Calculated properties

With RPBE, we obtain for a single Rh adatom on the Cu(111) surface (remark: the same calculation in r2SCAN+rVV10 missed its lab check on barriers; functionals disagree on its spin) a hopping barrier along the easiest diffusion direction of 0.032 eV.